Computed values

Calculations on AuIrTe2 (R-3m) with r2SCAN+rVV10 (remark: has imaginary modes; without LO-TO splitting) yield a highest phonon wavenumber at q = 0 (without LO–TO splitting) of 224 cm^-1.

Calculations on CuBSeS (I2_12_12_1) with r2SCAN yield an average Cu vibrational frequency ω_av of 134 cm^-1, an average B vibrational frequency ω_av of 543 cm^-1, an average Se vibrational frequency ω_av of 196 cm^-1 and an average S vibrational frequency ω_av of 317 cm^-1.

With r2SCAN+U+rVV10, we obtain for In2CrTiF8 (P-1) a heat capacity per unit mass at constant volume and 298 K of 0.534 kJ/(kg K).

Calculations on hole transport in CuHg2AlSe4 (I-4) with HSE06 + spin-orbit coupling yield an absolute Seebeck coefficient S(T = 600 K) at doping level N = 1e+18 cm⁻³ of 631 μV/K, an absolute Seebeck coefficient S(T = 600 K) at doping level N = 1e+19 cm⁻³ of 434 μV/K, an absolute Seebeck coefficient S(T = 600 K) at doping level N = 1e+20 cm⁻³ of 248 μV/K and an absolute Seebeck coefficient S(T = 600 K) at doping level N = 1e+21 cm⁻³ of 111 μV/K.